Task: estimate the PET-OMAD-S (machine-learned potential) result for Ba2CuZnGa2 (space group P-6m2).
Answer: shear modulus (Hill average) 13.08 GPa, Young's modulus (Hill average) 35.26 GPa, elastic constant C11 62.07 GPa, elastic constant C12 37.51 GPa, elastic constant C13 26.18 GPa and elastic constant C33 50.09 GPa

Q: What does HSE06 give for BiAuNa₂ (space group No. 63)?
A: The theoretical smallest direct gap is 0.684 eV.